{"compound": "hexagonal HfMn6Si6", "space_group": "P6/mmm, hexagonal", "method": "r²SCAN", "V_zz(Hf) [×10²¹ V/m²]": -2.32, "electric field gradient asymmetry η at the hafnium nucleus": 0.00, "Hf quadrupolar coupling magnitude [MHz]": 189, "highest nuclear quadrupole resonance frequency of hafnium [MHz]": 40.5, "V_zz(Mn) [×10²¹ V/m²]": -6.20, "electric field gradient asymmetry η at the manganese nucleus": 0.35}